{"formula": "wurtzite AlSb", "sg": "P63mc", "case": "+1.5% shear strain between [11-20] and [0001]", "xc": "SCAN", "strain energy per atom [meV per atom]": 0.537, "shearing stress [GPa]": 0.389}
{"formula": "ordered Hf0.25Zr0.75C", "sg": "#221", "case": "+2% uniaxial strain along [111], other dimensions held", "xc": "SevenNet-0 (machine-learned potential)", "strain energy per atom [meV per atom]": 6.528, "uniaxial normal stress (compression negative) [GPa]": 7.941}
{"formula": "calcite-type ScBO3", "sg": "#167", "case": "+1.2% shear strain between [0001] and [1-100]", "xc": "SCAN", "strain energy per atom [meV per atom]": 0.397, "shearing stress [GPa]": 1.043}
{"formula": "alpha-Li2O", "case": "+2.4% biaxial strain in the (001) plane", "xc": "rigid-ion Morse (force field)", "strain energy per atom [meV per atom]": 4.853, "average in-plane stress (σ_xx + σ_yy)/2 (tensile > 0) [GPa]": 3.885}
{"formula": "Ge2SeTe", "sg": "Cm", "case": "+1.5% uniaxial strain along [010], other dimensions held", "xc": "PBEsol", "strain energy per atom [meV per atom]": 1.652, "uniaxial normal stress (compression negative) [GPa]": 1.648}
{"formula": "LuCsS2", "sg": "#194", "case": "+3% biaxial strain in the (0001) plane", "xc": "PBEsol", "strain energy per atom [meV per atom]": 13.38, "average in-plane stress (σ_xx + σ_yy)/2 (tensile > 0) [GPa]": 2.664}
{"formula": "SnTiSr2O6", "sg": "#225", "case": "+1% biaxial strain in the (110) plane", "xc": "PET-MAD-S 1.6+D3(BJ) (machine-learned potential)", "strain energy per atom [meV per atom]": 2.729, "average in-plane stress (σ_xx + σ_yy)/2 (tensile > 0) [GPa]": 3.400}
{"formula": "CaKCO3F", "sg": "#187", "case": "-2.4% biaxial strain in the (0001) plane", "xc": "PET-OMat-S (machine-learned potential)", "strain energy per atom [meV per atom]": 6.567, "average in-plane stress (σ_xx + σ_yy)/2 (tensile > 0) [GPa]": -3.131}
{"formula": "Al3SbAs2", "sg": "P3m1", "case": "-3% biaxial strain in the (0001) plane", "xc": "MACE-MPA-0 (machine-learned potential)", "strain energy per atom [meV per atom]": 19.29, "average in-plane stress (σ_xx + σ_yy)/2 (tensile > 0) [GPa]": -4.208}
{"formula": "ZrMoN2", "sg": "R-3m", "case": "+1.8% shear strain between [11-20] and [0001]", "xc": "SevenNet-l3i5 (machine-learned potential)", "strain energy per atom [meV per atom]": 1.057, "shearing stress [GPa]": 1.643}
{"formula": "Ti2CaSrO6", "sg": "#121", "case": "+0.5% uniaxial strain along [110]", "xc": "CHGNet 0.3.0 (machine-learned potential)", "strain energy per atom [meV per atom]": 0.183, "uniaxial normal stress (compression negative) [GPa]": 1.036}
{"formula": "Si3Ge3N8", "sg": "Pm", "case": "-1.2% biaxial strain in the (001) plane", "xc": "PET-OMat-S (machine-learned potential)", "strain energy per atom [meV per atom]": 4.203, "average in-plane stress (σ_xx + σ_yy)/2 (tensile > 0) [GPa]": -4.842}
{"formula": "ordered HgSe0.8Te0.2", "sg": "#119", "case": "+0.5% uniaxial strain along [100]", "xc": "MACE-MPA-0 (machine-learned potential)", "strain energy per atom [meV per atom]": 0.096, "uniaxial normal stress (compression negative) [GPa]": 0.189}
{"formula": "B2NP", "sg": "#160", "case": "-1.6% biaxial strain in the (0001) plane", "xc": "PBEsol", "strain energy per atom [meV per atom]": 7.560, "average in-plane stress (σ_xx + σ_yy)/2 (tensile > 0) [GPa]": -8.531}
{"formula": "InTi2C", "sg": "#194", "case": "+0.75% biaxial strain in the (11-20) plane", "xc": "PET-OMAD-S (machine-learned potential)", "strain energy per atom [meV per atom]": 1.420, "average in-plane stress (σ_xx + σ_yy)/2 (tensile > 0) [GPa]": 2.026}
{"formula": "Ga2S2Se", "sg": "Imm2", "case": "-1.2% biaxial strain in the (100) plane", "xc": "PBE", "strain energy per atom [meV per atom]": 1.886, "average in-plane stress (σ_xx + σ_yy)/2 (tensile > 0) [GPa]": -0.834}
{"formula": "Ni2FeO4", "sg": "#227", "case": "-0.75% biaxial strain in the (001) plane", "xc": "SevenNet-0 (machine-learned potential)", "strain energy per atom [meV per atom]": 0.447, "average in-plane stress (σ_xx + σ_yy)/2 (tensile > 0) [GPa]": -0.932}
{"formula": "zinc-blende CdTe", "sg": "F-43m", "case": "-3% uniaxial strain along [111]", "xc": "PET-MAD-S 1.6 (machine-learned potential)", "strain energy per atom [meV per atom]": 4.336, "uniaxial normal stress (compression negative) [GPa]": -1.350}
{"formula": "WP", "sg": "#109", "case": "+1% uniaxial strain along [100]", "xc": "SevenNet-0 (machine-learned potential)", "strain energy per atom [meV per atom]": 0.341, "uniaxial normal stress (compression negative) [GPa]": 0.756}
{"formula": "Fe5CoNi4", "sg": "P2/m", "case": "+1% biaxial strain in the (001) plane, other dimensions held", "xc": "MEAM (force field)", "strain energy per atom [meV per atom]": 3.113, "average in-plane stress (σ_xx + σ_yy)/2 (tensile > 0) [GPa]": 4.191}
{"formula": "SnMg2SiAs4", "sg": "#82", "case": "-3% biaxial strain in the (110) plane", "xc": "HSE06", "remark": "doubtful: it includes the strain energy of another functional's geometry", "strain energy per atom [meV per atom]": 14.78}
{"formula": "WVZr", "sg": "#74", "case": "-1.5% biaxial strain in the (001) plane, other dimensions held", "xc": "PET-MAD-S 1.6 (machine-learned potential)", "strain energy per atom [meV per atom]": 8.217, "average in-plane stress (σ_xx + σ_yy)/2 (tensile > 0) [GPa]": -5.134}
{"formula": "wurtzite SiGe", "sg": "P63mc", "case": "-2% uniaxial strain along [1-100]", "xc": "PET-MAD-S 1.6 (machine-learned potential)", "strain energy per atom [meV per atom]": 3.693, "uniaxial normal stress (compression negative) [GPa]": -2.724}
{"formula": "C", "case": "sheet, -1% biaxial strain in its plane", "xc": "GFN1-xTB (tight binding)", "strain energy per atom [meV per atom]": 8.083, "mean in-plane stress (σ_xx + σ_yy)/2 (negative in compression) [N/m]": -5.077}